Simulation summary

Q: What does PBE0-D3(BJ)//ωB97X-D3(BJ) give for the gas-phase abstraction Ru(C6H6)(chd) + CH3 → Ru(cyclo[CH2CHCHCHCHCH])(C6H6) + CH4 (chd: 1,3-cyclohexadiene) (remark: the same calculation in ωB97M-V missed its lab check on activation energies)?
A: The 298 K activation enthalpy for the doublet channel measured from the separated-reactant asymptote is 18.3 kJ/mol.

Q: What does r²SCAN give for Mo(Cu) in Cu (copper) (space group Fm-3m)?
A: The partial charge on molybdenum from Bader analysis is 0.59 e, the atomic magnetic moment of molybdenum is 0.0 μB, the relaxation volume is 5.7 Å^3 and the minimum Mo-Cu distance is 2.57 Å.